First-principles data

Calculations on Fe incorporated on the Hf site in glassy Hf$_{16.67}$Si$_{16.67}$O$_{66.67}$ (at.%) (averaged over sites) with DFT-HSE06 (remark: this method failed its lab check; a learned potential made the glass) yield a charge-state transition level (+1/0) referenced to the VBM of 1.05 eV, a charge-state transition level (+1/0) under the CBM of 4.88 eV, a charge-state transition level (0/-1) referenced to the VBM of 1.40 eV, a charge-state transition level (0/-1) under the CBM of 4.54 eV, a charge-state transition level (-1/-2) referenced to the VBM of 3.72 eV and a charge-state transition level (-1/-2) under the CBM of 2.22 eV.
With r2SCAN+rVV10, we obtain for glassy In$_{19}$As$_{28}$Te$_{53}$ (remark: a learned potential made the glass) a ρ of 5.485 g/cm3, a Young's modulus of 21.883 GPa, an average coordination number of 2.960, an average distance between bonded atoms of 2.756 Å and a formation energy per atom of -0.081 eV per atom.